{"compound": "[Si(C2H3O2)2(OH)2(H2O)] dissolved in water", "system": "trigonal bipyramidal, singlet, ligand bound by 2 carboxyl O; ligand, in any protonation state: acetate", "method": "B3LYP-D4/C-PCM with 12 explicit outer waters", "average Si–O(carboxyl) bond length [Å]": 1.778, "⟨r(Si–OOH)⟩ [Å]": 1.641, "⟨r(Si–OH2)⟩ [Å]": 1.836, "count of donated hydrogen bonds to outer-sphere water": 3, "number of H-bonds accepted from outer-shell waters": 6}